Calculated properties

LC-ωPBE-D3(BJ)/SMD//B3LYP-D4 with no outer waters and a literature proton hydration energy predicts that the loss of H⁺ from the neutral complex [MoO2(C2O4)(H2O)2] to give [MoO2(C2O4)(OH)(H2O)]⁻ in water (ligand, in any protonation state: oxalate) (remark: the same calculation in ωB97M-V/SMD missed its lab check; the method's mean absolute error on like measurements is 4.1 log units) has a dissociation constant (pKa, 25 °C) of -5.9.
ωB97M-V/SMD//B3LYP-D4 with 12 explicit outer waters plus a DLPNO-CCSD(T) correction found without them gives the aqueous equilibrium [Ir(OH)4(H2O)2]⁻ ⇌ [Ir(OH)5(H2O)]²⁻ + H⁺ (remark: the same calculation in ωB97M-V/SMD missed its lab check; the method's mean absolute error on like measurements is 1.9 log units) a dissociation constant (pKa, 25 °C) of 11.8.
PBE0-D3(BJ)/SMD//B3LYP-D4 with no outer waters and a literature proton hydration energy gives the aqueous-phase deprotonation reaction [MnCl(H2O)5]²⁺ → [MnCl(OH)(H2O)4]⁺ + H⁺ (remark: the same calculation in ωB97M-V/SMD missed its lab check; the method's mean absolute error on like measurements is 4.1 log units) a dissociation constant (pKa, 25 °C) of -5.1.
r2SCAN-D4/SMD//B3LYP-D4 with no outer waters and a literature proton hydration energy gives the acid ionization of [Ti(H2O)6]³⁺ in water to H⁺ and the conjugate base [Ti(OH)(H2O)5]²⁺ (remark: the same calculation in ωB97M-V/SMD missed its lab check; the method's mean absolute error on like measurements is 4.0 log units) a dissociation constant (pKa, 25 °C) of -6.9.